Calculated properties

tetragonal BaMg4 (space group I4/mmm, no. 139); DFT (r2SCAN); states at the Fermi level 0.51 per eV per atom
orthorhombic Pd3RhSn2 (space group Pmc21, no. 26); DFT (r2SCAN); states at the Fermi level 0.25 per eV per atom
orthorhombic AuSb2Sn3 (space group Immm, no. 71); r²SCAN+rVV10; states at the Fermi level 0.46 per eV per atom
Nb14WGe (space group Cmmm); DFT (r2SCAN); states at the Fermi level 1.01 per eV per atom
orthorhombic AmLiO3Rb (space group Cmcm, no. 63); DFT (r2SCAN); states at the Fermi level 0.27 per eV per atom
monoclinic CoF9V2 (space group C2, no. 5); r²SCAN+U; states at the Fermi level 0.16 per eV per atom
hexagonal BaPtZn (space group P63/mmc, no. 194); DFT (r2SCAN); states at the Fermi level 0.39 per eV per atom
triclinic Bi2CrMgO6 (space group P-1, no. 2); r²SCAN+U; states at the Fermi level 0.069 per eV per atom
tetragonal Ni2P2Sc (space group I4/mmm, no. 139); DFT (r2SCAN); states at the Fermi level 0.27 per eV per atom
Rb3PbCe2S6 (space group C2/m); r²SCAN+rVV10; states at the Fermi level 0.90 per eV per atom
tetragonal As2BaCoNi (space group I-4m2, no. 119); DFT (r2SCAN); states at the Fermi level 0.64 per eV per atom
ZrMoC2 (space group R-3m); DFT (r2SCAN); states at the Fermi level 0.31 per eV per atom